Calculations on the (010) surface of NbW2 (Cmmm) (6.8 Å film) with PBE yield a work function Φ of 4.72 eV. With r2SCAN, we obtain for the (100) surface plane of TiIrSi2 (titanium iridium silicide) (Pmn2_1, No. 31) (7.8 Å film) a work function Φ of 4.76 eV. Calculations on the (0001) surface plane of AuAg3 intermetallic (P6_3/mmc, No. 194) (7.1 Å film) with PBEsol yield a work function Φ of 4.86 eV. Calculations on the (010) surface plane of HfMoAs4 (hafnium molybdenum arsenide) (Cm, No. 8) (6.7 Å film) with PBEsol yield a work function Φ of 4.52 eV.